Calculated properties

[GW (G0W0@PBE)] layered hexagonal MgMoN2, 16 GPa: calculated band gap = 1.4 eV
[DFT-PBE] In2BP3 (space group I-4m2, #119) (remark: doubtful: the gap is so narrow that the bands may be inverted): hole mass (harmonic mean over directions) = 0.144 m_e
[DFT-PBEsol] Li2IrGa (space group F-43m): elastic constant C44 = 74.32 GPa, Poisson's ratio (Hill average) = 0.318, longitudinal speed of sound in a polycrystal = 4.319 km/s, transverse speed of sound in a polycrystal = 2.230 km/s, elastic Debye temperature = 316.4 K
[PET-OMAD-S (machine-learned potential)] In2AlNAs2 (space group I-4m2, #119): bulk modulus = 77 GPa